First-principles data

r²SCAN+rVV10 run on glassy (Al2O3)0.486(B2O3)0.239(Na2O)0.11(SiO2)0.165 (remark: a learned potential made the glass; this method failed its lab check; its conductivities tend to be low) finished: Allen-Feldman thermal conductivity (600 K) = 1.10 W/(m K)
r²SCAN+rVV10 run on glassy Hf0.74Si0.19Al0.07O0.824N0.761 (remark: a learned potential made the glass; this method failed its lab check; its conductivities tend to be low) finished: Allen-Feldman thermal conductivity (100 K) = 0.350 W/(m K), Allen-Feldman thermal conductivity (150 K) = 0.480 W/(m K), Allen-Feldman thermal conductivity (200 K) = 0.586 W/(m K), Allen-Feldman thermal conductivity (250 K) = 0.667 W/(m K), Allen-Feldman thermal conductivity (400 K) = 0.808 W/(m K), Allen-Feldman thermal conductivity (500 K) = 0.855 W/(m K)